Computed values

1. RuLa₂LiO₆ (P2₁/c), -1.2% (001) biaxial strain: r2SCAN distance from lanthanum to the furthest atom in its first coordination sphere 2.759 Å, perpendicular strain ε_⊥ along the (001) normal 0.953 %